## monoclinic Y8C2SeS3 in C2/m
OFR2 results
remark: doubtful: it includes the strain energy of another functional's geometry
formation energy referenced to the Cmmm phases of Y4CS2 and Y4CSe2: 3.399 meV per atom